Calculated properties

We ran rev-vdW-DF2 on r²SCAN+rVV10 geometries on the reaction Si-O + HCl → Si-Cl + H-O of one molecule with one Si-O bond in non-crystalline SiO2 with 1 mol of OH per 6 mol of Si (simulation cell Si36O75H6) (a single typical 1.64 Å bond between the attacked Si (bound to 4 O) and the leaving O (bound to 2 Si, bond angle 132°)) (remark: not checked against measurements; the glass is a bond-switching model; includes a lasting rearrangement of the glass) and found that its initial-state energy (molecule next to the bond) referenced to the free gas and the bare glass is -0.22 eV.